Calculated properties

Crystal & Space group & Method & Calculated bandgap [eV] \\
\hline
Sr4TaNbO9 & No. 158 & r2SCAN & 4.35 \\
Pt3SeS5 & No. 146 & HSE06+D3(BJ) & 1.00 \\